Simulation summary

Compound & System & Theory & Remark & Result \\
\hline
the reaction Pt(cyclo[CH2CH2CHCHCH2CHCHCH])* → Pt* + cyclo[CH2CH2CHCHCH2CHCHCH]* on Si-terminated PtSi(011) (axes b < a < c) & - & harmonic transition-state theory on rev-vdW-DF2 & this method missed its lab check on barriers; the surface itself rearranges; a much lower path may exist; no saddle, and the path may rise further & log10 of the backward rate constant in s⁻¹ (300 °C, per site at unit coverages) 9.3 \\
Si$_{2}$H$_{6}$* → SiH$_{3}$SiH$_{2}$* + H* on acac-precovered Ir(111) (3.1 acac/nm²) & 1.61 nm² cell, acac: acetylacetonate & harmonic transition-state theory on optB88-vdW//rev-vdW-DF2 & the same calculation in rev-vdW-DF2 missed its lab check on clean surfaces' barriers; the layer rearranges into a lower form than its reference; the layer rearranges into a higher form than its reference, and a lower one may exist; the layer has a lower arrangement that the search missed; the barrier may be too high, as the path starts above the reactants' lowest state; the search may have missed a lower arrangement of the layer; the saddle is mainly another motion than the bond's breaking & log10 of the backward rate constant in s⁻¹ (300 °C, per site at unit coverages) -1.9 \\
NCCHO* dissociation into HCO* and CN* on Cu(111) & - & harmonic transition-state theory on RPBE//rev-vdW-DF2 & - & log10 of the backward rate constant in s⁻¹ (300 °C, per site at unit coverages) 4.2; log10 of the reaction probability per collision from the gas (300 °C) -14.0 \\
the reaction SiH4* → SiH3* + H* on Si-terminated tetragonal MoSi2(112) precovered with 16.9 Si per nm² & 1.24 nm² cell & harmonic transition-state theory on RPBE//rev-vdW-DF2 & the surface itself rearranges; the layer rearranges into a lower form than its reference; the layer has a lower arrangement that the search missed; counts from the reactant's rearranged layer & log10 of the backward rate constant in s⁻¹ (300 °C, per site at unit coverages) -3.5 \\
elementary step SiHF$_{2}$* + * → SiHF* + F* on Ru(0001) & - & harmonic transition-state theory on RPBE//rev-vdW-DF2 & a bond is so stretched that an adsorbate may be little more than its pieces; further bonds break past the saddle & log10 of the backward rate constant in s⁻¹ (300 °C, per site at unit coverages) 9.9 \\
elementary step SiH$_{4}$(ads) + F(ads) → SiH$_{3}$(ads) + HF(ads) on C54-TiSi$_{2}$(111) with Si termination & - & harmonic transition-state theory on RPBE//rev-vdW-DF2 & the barrier may be far too high, as the path may not begin at the reactant's lowest pose & log10 of the backward rate constant in s⁻¹ (300 °C, per site at unit coverages) 3.6 \\
CH$_{3}$CH(CH$_{2}$)CH$_{3}$ transfer from Al(CH$_{3}$CH(CH$_{2}$)CH$_{3}$)3Cl* to the Al-terminated Al$_{3}$Ta(110) surface to give Al(CH$_{3}$CH(CH$_{2}$)CH$_{3}$)2Cl* and CH$_{3}$CH(CH$_{2}$)CH$_{3}$* & - & harmonic transition-state theory on optB88-vdW//rev-vdW-DF2 & the same calculation in rev-vdW-DF2 missed its lab check on barriers; a pose with a barely broken bond is lower; an earlier saddle may be higher; only an estimate, as no saddle converged; further bonds break past the saddle & log10 of the backward rate constant in s⁻¹ (300 °C, per site at unit coverages) 5.9 \\
the reaction WCl5* + AlH3Cl* → WHCl5* + AlH2Cl* on W(110) & - & harmonic transition-state theory on optB88-vdW//rev-vdW-DF2 & the same calculation in rev-vdW-DF2 missed its lab check on barriers; a pose with a barely broken bond is lower; the barrier may be far too high, as the path may not begin at the reactant's lowest pose; only an estimate, as no saddle converged & log10 of the backward rate constant in s⁻¹ (300 °C, per site at unit coverages) 7.0 \\
amidinate ligand loss Al(Me-amd)(CH$_{3}$)$_{2}$* → Al(CH$_{3}$)$_{2}$* + Me-amd* on mixed Al/Sc-terminated Al$_{3}$Sc(111) & Me-amd: N,N'-dimethylacetamidinate & harmonic transition-state theory on RPBE//rev-vdW-DF2 & - & log10 of the backward rate constant in s⁻¹ (300 °C, per site at unit coverages) 6.1; log10 of the reaction probability per collision from the gas (300 °C) -17.2 \\
CNH* → NH* + C* on Si-terminated NbSi$_{2}$(10$\bar{1}$2) & - & harmonic transition-state theory on RPBE//rev-vdW-DF2 & the surface itself rearranges & log10 of the backward rate constant in s⁻¹ (300 °C, per site at unit coverages) -1.4 \\
Si-terminated NiSi$_{2}$(111): SiH$_{3}$OC(CH$_{3}$)(CHC(CH$_{3}$)(O))* -> SiH$_{2}$OC(CH$_{3}$)(CHC(CH$_{3}$)(O))* + H* & - & harmonic transition-state theory on RPBE//rev-vdW-DF2 & - & log10 of the backward rate constant in s⁻¹ (300 °C, per site at unit coverages) 1.5; log10 of the reaction probability per collision from the gas (300 °C) -11.5 \\
elementary step CH$_{3}$NCH$_{2}$* → CH$_{3}$NCH* + H* at the Al/Co-terminated (110) surface of CoAl & - & harmonic transition-state theory on rev-vdW-DF2 & this method missed its lab check on barriers & log10 of the backward rate constant in s⁻¹ (300 °C, per site at unit coverages) 7.1; log10 of the reaction probability per collision from the gas (300 °C) 0.0 \\
elementary step AlClI$_{2}$* → AlI$_{2}$* + Cl* at the Al/Ni-terminated (110) surface of NiAl & - & harmonic transition-state theory on RPBE//rev-vdW-DF2 & - & log10 of the backward rate constant in s⁻¹ (300 °C, per site at unit coverages) 11.6; log10 of the reaction probability per collision from the gas (300 °C) -1.5 \\
TiBr$_{2}$* dissociation to TiBr* + Br* on the (110) face of the γ phase of TiAl, Al-terminated & - & harmonic transition-state theory on RPBE//rev-vdW-DF2 & - & log10 of the backward rate constant in s⁻¹ (300 °C, per site at unit coverages) 11.4 \\
cleavage of iodine from surface-bound SiCl$_{2}$I$_{2}$, with SiCl$_{2}$I and I both staying adsorbed, on tetragonal WSi$_{2}$(112) terminated by silicon & - & harmonic transition-state theory on r2SCAN+rVV10//rev-vdW-DF2 & the same calculation in rev-vdW-DF2 missed its lab check on barriers & log10 of the backward rate constant in s⁻¹ (300 °C, per site at unit coverages) 5.0; log10 of the reaction probability per collision from the gas (300 °C) 0.0 \\
the reaction Mo(NH3)* → Mo* + NH3* on Mo/N-terminated β-Mo2N(001) & - & harmonic transition-state theory on r2SCAN+rVV10//rev-vdW-DF2 & the same calculation in rev-vdW-DF2 missed its lab check on barriers; the program warned about an electronic state & log10 of the backward rate constant in s⁻¹ (300 °C, per site at unit coverages) 8.1 \\
the reaction hfac* + CH3CH2OH* → Hhfac* + CH3CH2O* on Rh(111) & Hhfac: hexafluoroacetylacetone (enol), hfac: hexafluoroacetylacetonate & harmonic transition-state theory on r2SCAN+rVV10//rev-vdW-DF2 & the same calculation in rev-vdW-DF2 missed its lab check on barriers; the slab's lower magnetic state isn't used & log10 of the backward rate constant in s⁻¹ (300 °C, per site at unit coverages) 10.2 \\
Al(CH$_{3}$)$_{3}$Cl + Rh(CO)$_{2}$ → Al(CH$_{3}$)$_{2}$Cl + Rh(CH$_{3}$)(CO)$_{2}$ reaction with all species adsorbed on Al/Rh-terminated RhAl(110) & - & harmonic transition-state theory on RPBE//rev-vdW-DF2 & - & log10 of the backward rate constant in s⁻¹ (300 °C, per site at unit coverages) 6.5 \\
CH$_{2}$CC_ad → CHCC_ad + H_ad on the (010) facet of ScSi terminated by both Sc and Si (axis lengths c < a < b) & - & harmonic transition-state theory on r2SCAN+rVV10//rev-vdW-DF2 & the same calculation in rev-vdW-DF2 missed its lab check on barriers; the program warned about an electronic state & log10 of the backward rate constant in s⁻¹ (300 °C, per site at unit coverages) 3.2 \\
splitting of surface-bound SiH$_{2}$I$_{2}$ into surface-bound SiHI$_{2}$ and H on the Ni/Si-terminated (111) face of NiSi already carrying 2.6 adsorbed silicon atoms per square nanometer & slab area 1.16 × 10⁻¹⁴ cm² per cell & harmonic transition-state theory on RPBE//rev-vdW-DF2 & DFT didn't follow the whole path & log10 of the backward rate constant in s⁻¹ (300 °C, per site at unit coverages) 0.4; log10 of the reaction probability per collision from the gas (300 °C) -11.8 \\
elementary step SiH$_{2}$I* → SiHI* + H* at the Co/Si-terminated (100) surface of CoSi & - & harmonic transition-state theory on optB88-vdW//rev-vdW-DF2 & the same calculation in rev-vdW-DF2 missed its lab check on barriers; a bond is so stretched that an adsorbate may be little more than its pieces & log10 of the backward rate constant in s⁻¹ (300 °C, per site at unit coverages) 12.4 \\
fragmentation Ta(NH$_{2}$)Br$_{4}$(a) → TaBr$_{4}$(a) + NH$_{2}$(a) on (10$\bar{1}$1)-oriented ε-TaN with nitrogen termination & - & harmonic transition-state theory on r2SCAN+rVV10//rev-vdW-DF2 & the same calculation in rev-vdW-DF2 missed its lab check on barriers; only an estimate, as no saddle converged; a reactant or product has no intact minimum & log10 of the backward rate constant in s⁻¹ (300 °C, per site at unit coverages) -4.3 \\
SiI* dissociation to I* and Si* on δ-Ni$_{2}$Si(100) with Ni termination (indexed with b < a < c) & - & harmonic transition-state theory on r2SCAN+rVV10//rev-vdW-DF2 & the same calculation in rev-vdW-DF2 missed its lab check on barriers; the surface itself rearranges & log10 of the backward rate constant in s⁻¹ (300 °C, per site at unit coverages) 6.9 \\
elementary step AlHBr* + * → AlBr* + H* on Mo(110) & - & harmonic transition-state theory on r2SCAN+rVV10//rev-vdW-DF2 & the same calculation in rev-vdW-DF2 missed its lab check on barriers & log10 of the backward rate constant in s⁻¹ (300 °C, per site at unit coverages) 9.9 \\